1. Al6AsPSb4 (space group #1), neutral phosphorus self-interstitial, 48-atom cell, chemical potentials of the pure elements: HSE06 hybrid DFT (remark: doubtful: it includes the strain energy of another functional's geometry) E_f 1.97 eV
2. AgBaBiSe3 (space group #11): GGA-PBEsol min. optical phonon freq. at Γ (imag. as negative) 31.16 cm⁻¹
3. B12BaY (space group #123), gallium-for-boron substitution (site 1 of 3), 1 out of 24: r2SCAN meta-GGA ΔE_sub 2.54 eV
4. D019 Ir3Mo, lutetium-for-molybdenum substitution, 1 out of 6: rMS-RPBEl density of states within about 0.4 eV of the Fermi energy 0.515 states/eV per atom
5. Cd2Si2PAs3 (space group C2), Se substituting for P, 1 in 4: PET-OMat-S+D3(BJ) (machine-learned potential) ΔE_sub 0.22 eV
6. Br4CsF2RbV (space group #119): GGA-PBEsol magnetization M 0.11 μ_B/atom
7. Y3Ni2Si2 (space group Immm), (100) surface, 6.0 Å film: r²SCAN+rVV10 density of states within about 0.2 eV of the Fermi energy 0.782 states/eV per atom
8. Ni6P2Sr (space group #123), neutral nickel-on-phosphorus antisite defect, 36-atom cell, chemical potentials of the pure elements: r²SCAN+rVV10 (remark: doubtful: it includes the strain energy of another functional's geometry) E_f 2.64 eV
9. C5Ti6 (space group #12), (110) surface plane, 13.1 Å thin film: GGA-PBEsol electron work function 2.75 eV
10. BeMgSe2 (space group #8): r²SCAN+D3(BJ)-ATM computed band gap Eg 3.30 eV
11. Nb8W2Mo (space group C2/m): GGA-PBEsol V/N 16.9 Å3/atom
12. HfSb (space group #198): r2SCAN meta-GGA lattice parameter a 5.611 Å [observed: a = 5.59 Å (FeSi type (B20))]
13. Ag2AuIn (space group #119): HSE06 hybrid DFT density of states within about 0.2 eV of the Fermi energy 0.242 states/eV per atom, average Fermi velocity 15.25 10⁵ m/s
14. Pd2RuTa (space group #123), nickel-for-ruthenium substitution, 1 out of 8: r2SCAN meta-GGA density of states within about 0.4 eV of the Fermi energy 0.560 states/eV per atom
15. Pb3Se2Sn3Te4 (space group #8), neutral lead vacancy (site 1 of 3), 36-atom cell, chemical potentials of the pure elements: r²SCAN+rVV10 (remark: doubtful) E_f 1.19 eV
16. Mo3Ta2 (space group #123): PET-OMAD-S (machine-learned potential) V/N 16.1 Å3/atom